r2SCAN+rVV10 predicts that CsN4RbTaV (space group I-4, #82) has a density of 5.60 g/cm^3, a decomposition energy (negative if stable) of 21 meV/atom and a cohesive energy (E_coh) of 5.30 eV/atom.

HSE06+D3 gives Li2HfCl6 (space group P-31m) a calculated smallest direct band-gap energy Eg,dir of 5.34 eV and a density of 3.62 g/cm^3.

r2SCAN+rVV10 predicts that the (1-10) face of HfPb6Sn2Te13Y2 (space group P-1, #2) has a specific surface energy of 0.3 J/m².

r2SCAN gives the (110) face of C53Si (space group F-43m, #216) a WF of 4.8 eV.

r2SCAN+rVV10 gives Cu2MgS4Si (space group I-42m, #121) (face: (0 0 1)) (remark: with most of the surface rearranged) an A({001})/A_total from the Wulff construction of 23 %.

r2SCAN gives C4Hf2MoTa (space group R-3m, #166) a density of 12.30 g/cm^3, a decomposition energy (negative if stable) of 63 meV/atom, a cohesive energy (E_coh) of 7.83 eV/atom and a density of states at the Fermi level of 0.35 per eV per atom.

r2SCAN (on a learned potential's structures, which DFT didn't relax again where its forces were small, with any size correction from that potential's own relaxations) predicts that Mg3In2Si3O12 (space group P21/c) has a lowest energy barrier for long-range migration of interstitial Cu of 2.44 eV.

r2SCAN gives Cl12Cr2NaTl3V2 (space group P1, #1) a G-modulus of 5 GPa and a Young's modulus E of 14 GPa.

HSE06 predicts that Bi4O9Zn (space group P2/c, #13) has a calculated band-gap energy of 2.4 eV.

r2SCAN gives MgTi2N3 (space group P-3m1) an E_f of -1.7 eV/atom.

G₀W₀@r2SCAN gives trirutile Al2O6Te a calculated G0W0 band gap of 5.35 eV.

r2SCAN gives O11Zr6 (space group Pmm2, #25) an E_f of -3.6 eV/atom.